[DFT-LDA] monoclinic (P21/c) Hf0.25Zr0.75O2 with uncompensated vacancies on 4.69% of the O sites, stress-free, one quasi-random Zr24Hf8O61 cell (remark: not checked against measurements): shortest axis of the pseudocubic unit cell = 5.065 angstrom, intermediate pseudocubic lattice parameter = 5.177 angstrom, longest pseudocubic lattice constant = 5.202 angstrom
[PBEsol + transition-state theory with r²SCAN vibrations] Al vacancy on the Al-terminated (101) surface of I4/mmm Al4Ca, ideal surface with the energetically preferred termination (remark: the same calculation in r2SCAN missed its lab check on pure metals' adatoms; this ideal face wouldn't be stable in equilibrium): log10 of the defect diffusivity perpendicular to [010] in cm²/s at 300 °C = -5.3, decimal logarithm of the thickness-weighted surface mass diffusivity δD in cm³/s at 100 °C, across [010], in the stoichiometric crystal = -16.8, decimal logarithm of the thickness-weighted surface mass diffusivity δD in cm³/s at 300 °C, across [010], in the stoichiometric crystal = -13.3, decimal logarithm of the thickness-weighted surface mass diffusivity δD in cm³/s at 400 °C, across [010], in the stoichiometric crystal = -12.4
[HISS] oxygen vacancy near the Al2O3/Si(001) interface, bottom Si(001)/a-Al2O3 interface #2, 3.8 Å into the a-Al2O3, site bonded to 3 Al (remark: one site in one model; a metastable level in HSE06; includes a wider rearrangement of the stack; not converged with the cell's size; the same calculation in HSE06 missed its lab check): Fermi energy relative to the Si VBM at which charge states +1 and 0 are equally stable = 0.19 eV
[RPBE on r²SCAN geometries] substitutional Ir on the Ta site in amorphous Ta36Si14N50, averaged over sites (remark: not checked against measurements; a learned potential made the glass; some hops end in hardly any well; some hops differ from the host atom's; only 1 site gave a value; sites were chosen for an easy hop of the host's atom): activation energy of the vacancy hop relative to that of Ta itself (difference in barriers minus vacancy binding) = 0.52 eV
[r²SCAN with HSE06 band edges] m-hafnium(IV) oxide, Sc_{Hf} (remark: this method missed its lab check): highest stable charge state = 1 e, lowest charge state that is stable = -1 e
[ωB97M-V//ωB97X-D3(BJ)] gas-phase DI channel e⁻ + IO2 → 2e⁻ + IO⁺ + O (remark: not checked against measurements): thermodynamic threshold energy at 0 K = 12.01 eV
[ωB97M-V//ωB97X-D3(BJ)] the gas-phase ion-pair formation e⁻ + Cu(acac)(NH3) → Cu(acac)⁻ + NH3⁺ + e⁻, acac: acetylacetonato (remark: not checked against measurements): thermodynamic threshold energy at 0 K = 10.98 eV
[rev-vdW-DF2//r²SCAN+rVV10] Cu(100) surface carrying 15.8 adsorbed nitrogen atoms per nm², with no termination before adsorption, removal of one surface atom as Cu(g), simulation cell with a 1.01 nm² cross-section parallel to the surface (remark: not checked against measurements; a rebuilt layer, which a real surface needn't reach; an upper bound): lowest-energy removal cost among the sites examined, any ligands taken off the surface = 4.13 eV
[CCSD(T)//ωB97X-D3(BJ)] the gas-phase dissociation IrMeF2 → IrMeF + F (remark: not checked against measurements; a ground state's spin is unsure): dissociation energy at 0 K = 4.51 eV
[rev-vdW-DF2] reaction Mo((CH3)3CN)(N(CH3)2)2* → Mo((CH3)3CN)(N(CH3)2)* + N(CH3)2* on Si-terminated hexagonal MoSi2(10-11) (remark: this method puts whole depositions too far uphill): surface reaction energy ΔE, each adsorbate in its own cell = -0.69 eV
[LAK on r²SCAN geometries] amorphous In-Ga-Zn oxide (In:Ga:Zn = 3:1:1), Ga atom (bonded to 6 O; 4.00 Å from the defect) at an O vacancy holding one H (charge +1; as H on metal; the missing O was bonded to 2 In and 1 Zn; nearest metals In at 1.8 Å, Zn at 1.9 Å, In at 2.1 Å, In at 3.3 Å and Zn at 3.4 Å) (remark: such values missed their lab check; a learned potential made the glass; includes a lasting rearrangement of the glass): ⁷¹Ga quadrupolar coupling constant C_Q = -26.3 MHz
[r²SCAN on r²SCAN+rVV10 geometries] free-standing rs-GaN(110) (bulk space group Fm-3m, thickness of 10 cation layers), zero adsorbate coverage (remark: not checked against measurements): energy of the crystal that it was cut from relative to the bulk wurtzite (P63mc) phase = 929.5 meV per cation
[HSE06 at r²SCAN's lattice] wurtzite zinc monoxide, nearest-neighbor Ag_{Zn}–H_{i} pair, Cs geometry, charge q = 0: length of the defect's H-O bond = 0.972 angstrom
[CCSD(T)//ωB97X-D3(BJ)] gaseous Sb(SiMe3)2, name: bis(trimethylsilyl)antimony (remark: not checked against measurements): ionization energy without geometry relaxation = 7.46 eV, VEA = 1.64 eV, electron affinity (adiabatic) = 1.83 eV, vertical photodetachment energy of the anion = 2.01 eV
[rev-vdW-DF2] formation of 2 H* from surface-bound H2 on the (111) facet of Rh with an adlayer of 1.3 acetylacetonate ligands per nm², 1.57 nm² cell, acac: acetylacetonate: length of the breaking H-H bond at the TS = 1.18 angstrom, magnitude of the imaginary vibrational wavenumber at the saddle point, slab kept rigid = 704 cm-1, net atomic Bader charges summed over the adsorbate in the transition state = 0.00 e
[r2SCAN meta-GGA] amorphous mixed oxide of indium, gallium and zinc in the atomic proportions 2:1:1, Zn atom (bonded to 4 O; 2.76 Å from the defect) at an O vacancy (charge +2; the missing O was bonded to 1 In, 1 Ga and 2 Zn; nearest metals Zn at 1.9 Å, In at 2.4 Å, Zn at 2.8 Å, Ga at 2.8 Å and Ga at 3.6 Å) (remark: such values missed their lab check; a learned potential made the glass; includes a lasting rearrangement of the glass): ⁶⁷Zn quadrupolar coupling constant C_Q = 26.5 MHz, quadrupolar asymmetry = 0.66
[transition-state theory on ωB97M-V//r²SCAN+rVV10] amorphous TiO2 with 4.1 OH/nm², reaction O-H* + HfCl4 → O-HfCl3* + HCl at a full inhibitor layer of acetic acid (bound by AcOH + OH* → C2H3O2* + H2O; 4.1 per nm²), less one molecule per cell,, supercell area 1.46 nm², p_gas = 10 Pa (remark: not checked against measurements; one patch of a glass that a learned potential made; with estimated vibrations): base-10 logarithm of the per-site net rate in s⁻¹ at 150 °C, assuming no competing reactions = 4.1, base-10 logarithm of the per-site net rate in s⁻¹ at 250 °C, assuming no competing reactions = 4.1, base-10 logarithm of the per-site net rate in s⁻¹ at 350 °C, assuming no competing reactions = 3.9
[harmonic transition-state theory on RPBE//rev-vdW-DF2] decomposition of adsorbed SiN(C(CH3)(NCH3))(CH3) to adsorbed Me-amd and an adsorbed silicon atom on Ru(0001), Me-amd: N,N'-dimethylacetamidinate: decadic logarithm of the forward rate coefficient in s⁻¹ at 200 °C = 12.9, decadic logarithm of the forward rate coefficient in s⁻¹ at 300 °C = 13.1, decadic logarithm of the forward rate coefficient in s⁻¹ at 400 °C = 13.1, log10 of the site-normalized backward rate constant in s⁻¹ at unit coverages, 300 °C = 8.6
[LAK ΔSCF on r²SCAN geometries] InGaZnO4 in the amorphous phase, Ga atom (with a share of the trapped electrons; neighbours O at 1.86, 1.88 and 1.97 Å; nearest metal Zn at 2.32 Å; 2.62 Å from the defect) at an O vacancy holding one H (charge -1; as H on metal; the missing O was bonded to 1 Ga and 2 Zn; nearest metals Zn at 1.9 Å, Ga at 2.0 Å, Zn at 2.1 Å, Ga at 2.6 Å and Zn at 2.9 Å) (remark: not checked against measurements; a learned potential made the glass; metals trap two of the electrons, and in HSE06 such forms are almost never as stable as charge +1; includes a lasting rearrangement of the glass; without the cell's charged background, about 0.2 eV higher per unit of positive charge): E_B(Ga 2p) − ⟨E_B(Ga 2p, defect-free film)⟩ = -0.46 eV
[r2SCAN meta-GGA] a-InZnO (In:Zn = 1:1), O atom (bonded to 3 In and 1 Zn; 2.50 Å from the defect) at an O vacancy (charge +2; the missing O was bonded to 3 In; nearest metals In at 1.9 Å, In at 2.1 Å, In at 2.6 Å, Zn at 2.9 Å and Zn at 3.3 Å) (remark: such values missed their lab check; a learned potential made the glass; the sign means little, as η is near 1): oxygen-17 quadrupolar coupling C_Q = 3.07 MHz, quadrupolar asymmetry = 0.98
[HSE06 hybrid DFT] Si(001) surface covered with Si4O5N2, Si dangling bond (backed by three Si, a model of the Pb1 centre) with added Cl near the interface, located in Si, interface 2 at a distance of 1.1 Å (remark: one site in one model; the site was built around H, so may be tight; a lower structure may be missing; not checked against measurements): passivation energy relative to Cl2 molecules (negative if exothermic) with the Fermi level at Si midgap = -1.26 eV, HCl passivation energy E_pass with 1/2 H2 evolved (E_F = E_v + E_g/2 of Si, exothermic if negative) = -0.28 eV
[r²SCAN-D4//ωB97X-D3(BJ)] gas-phase DI channel e⁻ + AlHBr2 → 2e⁻ + AlHBr⁺ + Br (remark: not checked against measurements): thermodynamic threshold energy at 0 K = 11.72 eV
[HSE06 on r²SCAN geometries] a-InGaO (In:Ga = 3:1), H atom (neighbours Ga at 1.61 Å (which has 3 O), In at 1.98 Å (5 O); nearest O at 2.70 and 2.77 Å) at an O vacancy holding two H (charge 0; as two H on metals; the missing O was bonded to 1 In and 2 Ga; nearest metals Ga at 1.8 Å, In at 2.2 Å, Ga at 2.5 Å, Ga at 2.9 Å and Ga at 3.5 Å) (remark: such values missed their lab check, which had only other elements; a learned potential made the glass): ²H C_Q = 0.073 MHz, quadrupolar asymmetry = 0.30
[one-shot HSE06 on r²SCAN+rVV10 orbitals and geometries] freestanding (112)-oriented tetragonal Hf0.5Zr0.5O2 (P42/nmc) thin film with a thickness of 8 cation layers, uncapped, strained +1.5% along both in-plane axes, Hf and Zr each occupying every other cation plane, face indexed on a 3.6 × 3.6 × 5.2 Å lattice (remark: not checked against measurements; it may have no barrier to the lower form; only metastable; the k-mesh can miss a band edge): electron affinity from the bulk CBM, averaged over both surfaces = 1.90 eV
[HSE06 hybrid DFT] hexagonal boron nitride, nearest-neighbor H_{i}–H_{i} pair, at the measured lattice, charge +1, spin 1/2, about Cs symmetry, nucleus: N with 1 H at 1.03 Å and 3 B at 1.52 to 1.56 Å, 2.28 Å from the atom with the most spin (remark: this charge is never the stable one): a_iso(¹⁴N) = 17.4 MHz, ¹⁴N anisotropic hyperfine constant b (A∥ = a + 2b) = 1.56 MHz, e²Qq/h (¹⁴N) = 1.65 MHz, η_EFG = 0.22, ∫(ρ↑ − ρ↓) dV over the atom's Voronoi cell = 0.025 electrons, PAW-sphere s spin population of the atom = 0.006 electrons
[RPBE//rev-vdW-DF2] HCHO* on Mo(321) (remark: the same calculation in rev-vdW-DF2 missed its lab check): adsorption energy (negative values indicate binding) = -1.75 eV, formation energy relative to CH4(g), H2O(g) and H2(g) = 0.61 eV
[RPBE on rescaled rev-vdW-DF2 geometries] substitutional Ti at the W site 3.1 Å below the Si-terminated (112) surface of tetragonal WSi2 (remark: the same calculation in rev-vdW-DF2 missed its lab check on pure metals): ΔE_sub (Ti from Ti(s), W to W(s)) = -0.27 eV, ΔE_seg (this site minus the equivalent site at 5.1 Å depth) = -0.01 eV
[ωB97M-V//ωB97X-D3(BJ)] electron-induced heterolytic dissociation CF3CHFCHF2 → CF3CHF⁻ + CHF2⁺ in the gas phase, parent molecule: 1,1,1,2,3,3-hexafluoropropane (remark: not checked against measurements): thermodynamic threshold energy at 0 K = 10.99 eV
[PBEsol ΔSCF on r²SCAN geometries] 2H-tungsten(IV) selenide [#194], nearest-neighbor O_{Se}–Va_{W} pair, 2H polytype, at the measured lattice, charge -2, atom: Se with 2 W at 2.47 to 2.52 Å, 2.5 Å from the defect (remark: such values missed their lab check, which had only other elements; the ground state's spin is unsure): Se 3d core-level binding energy shift from the defect-free crystal = -1.70 eV
[HSE06 hybrid DFT] 4H-SiC [P63mc], Mg on Si's site, on the 2a site with 4 C neighbours at a mean 1.88 Å, with the pure elements as reservoirs (remark: not checked against measurements): formation energy at the VBM for charge state +1 = 4.70 eV
[HSE06 ΔSCF on r²SCAN+rVV10 geometries] hydroxylated monoclinic ZrO2(-111), with 4.5 bridging OH per nm², C atom (in C9H17N2O3Zr; bonded to H, O and 2 C; one of 2 alike) of the adsorbed product of the step O-Zr(C5H5)(NMe2)2* + O3 → O-Zr(NMe2)2(C5H5O3)* (earlier: ZrCp(NMe2)3 binds at O-H and loses NMe2 as HNMe2), coverage 0.75 per nm² (remark: not checked against measurements; the product may have lower forms): core-level C 1s binding-energy shift (relative to C bonded to H, 2 C and Zr in gaseous ZrCp(NMe2)3) = 1.25 eV
[ωB97M-V/SMD//B3LYP-D4] aqueous cleavage of the Si-O bond of Si(C(CH3)3)(OH)2-OSiH3 (a cluster model of a low-k film or a silane's monolayer) by F⁻, extra explicit waters: 3, etchant: 1 M, mechanism: associative (remark: this method missed its lab check): Gibbs free energy of activation ΔG‡ at 25 °C for the greatest climb from the reactants or any previously reached minimum = 83.3 kJ/mol, log10 of the per-bond transition state theory rate in s⁻¹ at 25 °C in 1 M etchant = -1.8, log_10 of the per-bond second-order Eyring rate constant (M⁻¹ s⁻¹) at 25 °C in the dilute limit = -1.8